DFT results

ordered In0.5Al0.5P (space group P-4m2, No. 115), As_In defect / HSE06 / As–P nearest-neighbour bond length for charge +2: 2.37 Å / displacement of As from the lattice site in charge state +2: 0.01 Å / As–P nearest-neighbour bond length for charge +1: 2.45 Å / displacement of As from the lattice site in charge state +1: 0.00 Å / As–P nearest-neighbour bond length for charge 0: 2.51 Å / displacement of As from the lattice site in charge state 0: 0.02 Å